DFT results

r2SCAN on r2SCAN+rVV10 geometries predicts that a surface Hf atom (bonded to 7 O; 1.5 Å below the surface's top heavy atom; one of 4 alike) of hydroxylated m-HfO$_2$(001) at a bridging OH coverage of 7.6 nm⁻² has a ground-state Bader charge of Hf of 2.65 e and a net Bader charge of the core-ionized hafnium atom, core-hole charge included of 2.79 e.